YAu4In5Sn2 [P-42m] / DFT-PBEsol / volume: 24 Å³/atom
Ag3As2O7 [P21/c], (011) face / DFT-r2SCAN (remark: perhaps lowered by a distortion) / surface energy: 0.4 J/m2
NbVB3 [Cmcm] / DFT-r2SCAN / formation energy: -0.8 eV/atom
Bi2Cu4Sc3O6 [P-3m1] / DFT-r2SCAN / magnetic moment: 0.0 μB/atom
CsBeVO4 [F-43m] / DFT-r2SCAN / electronic permittivity by r2SCAN: 3.14
FeCo2Ga4 [I4/mmm] / DFT-r2SCAN / volume: 13 Å³/atom
LiY2AgTe4 [P-4] / DFT-r2SCAN / electronic permittivity by r2SCAN: 8.56
CoSc2O4 [Fd-3m] / r²SCAN+U+rVV10 / density: 4.26 g/cm³ / energy above competing phases: 43 meV/atom
Rb12Na5MoBi5Cl [Amm2] / DFT-HSE06 / calculated band gap: 0.5 eV
Ru4TeSe7 [Pm] / DFT-HSE06 / calculated least direct gap: 1.72 eV / calculated band gap with spin-orbit coupling: 1.26 eV
Cu16AlB15OSe31 [P1] / r²SCANh / formation energy: -0.3 eV/atom
Cs2CaH4 [I4/mmm] / G0W0 with spin-orbit coupling / calculated band gap: 5.6 eV